| crystal | space group | method | remark | result |
|---|---|---|---|---|
| iron platinum nickel nitride (Fe2PtNiN) | P4/mmm, no. 123 | MACE-MPA-0 (machine-learned potential) | without LO-TO splitting | highest optical phonon frequency at Γ 443 cm⁻¹ |
| C2H6N10S2 | P-1, no. 2 | rVV10 | - | computed direct gap Eg,dir 2.202 eV |